Calculated properties

We ran DFT-LDA on orthorhombic ZnIr$_{2}$Y$_{2}$ [Immm] (remark: doubtful: it includes the strain energy of another functional's geometry) and found that its formation energy from the elements is -0.77 eV atom⁻¹. When hexagonal MoCrP$_{2}$ [P$\bar{6}$m2] ((4+4) SL) is calculated with GGA-PBEsol, the formation energy from the elements is -0.64 eV atom⁻¹. When Ca4Co3Ir3Pb2 [R-3m] (2 + 2 superlattice) is calculated with GGA-PBEsol, the formation energy from the elements is -0.06 eV atom⁻¹. We ran GGA-PBEsol on hexagonal NiBaS$_{3}$ [P6$_{3}$/mmc] and found that its formation energy from the elements is -1.00 eV atom⁻¹. We ran DFT-LDA on orthorhombic PdCoGe$_{2}$ [Pmc2$_{1}$] ((1+1) SL) (remark: doubtful: it includes the strain energy of another functional's geometry) and found that its formation energy from the elements is -0.43 eV atom⁻¹. We ran WC on hexagonal BiInMnHf$_{6}$ [P$\bar{6}$] (remark: doubtful: it includes the strain energy of another functional's geometry) and found that its formation energy from the elements is -0.21 eV atom⁻¹. We ran r2SCAN meta-GGA on tetragonal AlGaNi$_{2}$Co$_{2}$Ti$_{2}$ [P$\bar{4}$m2] (remark: doubtful: it includes the strain energy of another functional's geometry) and found that its formation energy from the elements is -0.51 eV atom⁻¹. We ran PET-OMat-S (machine-learned potential) on orthorhombic Sn$_{2}$HgCdSe$_{2}$ [Pccm] ((1+1) SL) and found that its formation energy from the elements is -0.26 eV atom⁻¹. We ran rev-vdW-DF2 on rhombohedral Pt$_{2}$TiSe$_{3}$S$_{3}$ [R$\bar{3}$] ((2+2) SL) and found that its formation energy from the elements is -0.65 eV atom⁻¹. We ran r2SCAN meta-GGA on Cd2Ga2O5 [R3m] and found that its formation energy from the elements is -1.57 eV atom⁻¹. We ran r2SCAN+D3(BJ) on trigonal SnAlBaH [P3m1] (remark: doubtful: it includes the strain energy of another functional's geometry) and found that its formation energy from the elements is -0.62 eV atom⁻¹. When rhombohedral ordered RuSi$_{0.5}$Ge$_{0.5}$ [R$\bar{3}$m] ((2+2) SL) is calculated with r2SCAN meta-GGA, the formation energy from the elements is -0.42 eV atom⁻¹. When monoclinic ordered Ag$_{2}$In$_{0.5}$Ga$_{0.5}$ [C2/m] ((2+2) SL) is calculated with GGA-PBEsol, the formation energy from the elements is -0.05 eV atom⁻¹. When orthorhombic AuAgPdSe [Amm2] ((1+1) SL) is calculated with GGA-PBEsol, the formation energy from the elements is -0.05 eV atom⁻¹. We ran GGA-PBEsol on rhombohedral AlNiCoTa [R$\bar{3}$m] ((2+2) SL) and found that its formation energy from the elements is -0.46 eV atom⁻¹. We ran r2SCAN meta-GGA on tetragonal PbPtPdYb [P4/mmm] ((3+3) SL) (remark: doubtful: two programs disagree under PBEsol) and found that its formation energy from the elements is -0.67 eV atom⁻¹. When Nb4Co6SiGe [P-6m2] (2 + 2 superlattice) is calculated with GGA-PBEsol, the formation energy from the elements is -0.46 eV atom⁻¹. We ran r2SCAN meta-GGA on LiNbO3-type SnZnO$_{3}$ [R3c] and found that its formation energy from the elements is -1.77 eV atom⁻¹. We ran GGA-PBEsol on orthorhombic Au$_{10}$CrTi [Pmmm] ((1+1) SL) and found that its formation energy from the elements is -0.07 eV atom⁻¹. We ran r2SCAN+rVV10+SOC on orthorhombic PtIrNb$_{2}$Si$_{2}$ [Pmc2$_{1}$] ((1+1) SL) and found that its formation energy from the elements is -0.89 eV atom⁻¹. We ran r2SCAN meta-GGA on orthorhombic Cu$_{2}$GeSe$_{3}$ [Imm2] and found that its formation energy from the elements is -0.30 eV atom⁻¹. Experiment gives it a formation enthalpy of -173.9 kJ/mol (298 K, EMF). We ran r2SCAN+D3(BJ)-ATM on monoclinic GaHg$_{3}$Sr$_{2}$Ba$_{2}$ [Pm] ((2+2) SL) and found that its formation energy from the elements is -0.52 eV atom⁻¹. When trigonal WMoVSi$_{3}$C$_{6}$ [P3m1] ((1+1) SL) is calculated with DFT-LDA (remark: doubtful: it includes the strain energy of another functional's geometry), the formation energy from the elements is 0.21 eV atom⁻¹. When hexagonal BiAuCa [P6$_{3}$mc] is calculated with WC (remark: doubtful: it includes the strain energy of another functional's geometry), the formation energy from the elements is -0.70 eV atom⁻¹.